## H-terminated Ru(0001) with one H atom in every fcc hollow, reaction MoOCl4 → MoOCl3* + Cl*, surface cell area 1.01 nm²
optB88-vdW//r2SCAN+rVV10 results
remark: not checked against measurements
adsorbed-product state energy with respect to the isolated reactants: -0.23 eV

## monoclinic HfO2(-111) hydroxylated to 2.3 OH/nm² at terminal sites and 2.3 OH/nm² at bridging sites, reaction O-[C3H9Si]* + MoO2Cl2 → O-MoO2Cl* + [C3H9Si]Cl at a full inhibitor layer of (dimethylamino)trimethylsilane (bound by SiMe3(NMe2) + H* → SiC3H9* + C2H7N; 3.1 per nm²), surface cell area 1.31 nm²
r2SCAN+rVV10 results
remark: not checked against measurements
adsorbed-product state energy with respect to the isolated reactants: -1.17 eV
reaction energy from the separated reactants to the separated products: -0.96 eV

## bare Cu(111) slab, reaction [C2H3O2]* + CoCp(CO)2 → [C2H3O2]Co(C5H5)(CO)* + CO (CoCp(CO)2 = dicarbonyl(cyclopentadienyl)cobalt) at a full inhibitor layer of acetic acid (bound by AcOH → C2H3O2* + ½ H2; 6.7 per nm²), less one molecule per cell,, surface cell area 1.48 nm²
rev-vdW-DF2//r2SCAN+rVV10 results
remark: not checked against measurements
adsorbed-product state energy with respect to the isolated reactants: 1.18 eV
reaction energy from the separated reactants to the separated products: 1.20 eV

## bare Mo(110) slab, reaction MoF6 → MoF4* + F* + F* at a full inhibitor layer of trimethoxy(propyl)silane (bound by Si(nPr)(OMe)3 → SiC5H13O2* + CH2O* + ½ H2; 2.0 per nm²), less one molecule per cell,, surface cell area 1.54 nm²
optB88-vdW//r2SCAN+rVV10 results
remark: not checked against measurements; its electronic state is in doubt
adsorbed-product state energy with respect to the isolated reactants: -4.51 eV